Calculated properties

monoclinic In3GaAs2Sb2(010) slab (Cm, No. 8), 11.0 Å thick
functional: PET-MAD-S 1.6 (machine-learned potential)
surface energy σ: 0.52 J m⁻²

LiNbS3 (R3c), (11-20) surface, 6.3 Å film
functional: LDA
remark: doubtful: it includes the strain energy of another functional's geometry
surface energy σ: 0.53 J m⁻²

orthorhombic ordered Ba0.5Ca0.5Si2(110) slab (C222_1, No. 20), 13.0 Å thick
functional: PBE
remark: doubtful: it includes the strain energy of another functional's geometry
surface energy σ: 0.68 J m⁻²

MoN (P63/mmc), (10-10) surface, 9.8 Å film
functional: BLYP
remark: doubtful: it includes the strain energy of another functional's geometry
surface energy σ: 1.49 J m⁻²

tetragonal Ti4CN(100) slab (I-4m2, No. 119), 6.2 Å thick
functional: MACE-MPA-0 (machine-learned potential)
surface energy σ: 2.04 J m⁻²

rhombohedral GaAl4P4As(11-20) slab (R3m, No. 160), 5.8 Å thick
functional: LDA
remark: doubtful: it includes the strain energy of another functional's geometry
surface energy σ: 1.07 J m⁻²

monoclinic LaLuO3(100) slab (P2_1/m, No. 11), 11.9 Å thick
functional: PBE
surface energy σ: 0.62 J m⁻²

monoclinic Y2HfSiO7(010) slab (Cm, No. 8), 4.6 Å thick
functional: PBE
remark: doubtful: it includes the strain energy of another functional's geometry
surface energy σ: 1.23 J m⁻²

RuCoSi2 (P4/mmm), (110) surface, 8.1 Å film
functional: SevenNet-0 (machine-learned potential)
surface energy σ: 0.77 J m⁻²

monoclinic W3Ge2Si4(001) slab (C2/m, No. 12), 13.5 Å thick
functional: PBE
remark: doubtful: it includes the strain energy of another functional's geometry
surface energy σ: 2.61 J m⁻²

trigonal HgZnSeTe(11-20) slab (P3m1, No. 156), 6.4 Å thick
functional: PBEsol
surface energy σ: 0.14 J m⁻²

tetragonal AgCuIn4(100) slab (I422, No. 97), 10.2 Å thick
functional: PBEsol
surface energy σ: 0.71 J m⁻²